Computed values

Formula	Space group	System	Method	Lattice thermal conductivity (kL) [W/mK]	Monoisotopic lattice thermal conductivity [W/mK]	Lattice thermal conductivity κL for 100 nm grains [W/mK]	Lattice component of thermal diffusivity [mm²/s]	Isochoric heat capacity Cv [MJ/(m³ K)]	Heat-capacity-weighted mean anharmonic linewidth relative to frequency (%)
ZnGaCrO4	Imma	at 600 K	r2SCAN+U	12	12	6.7	3.3	3.69	2.3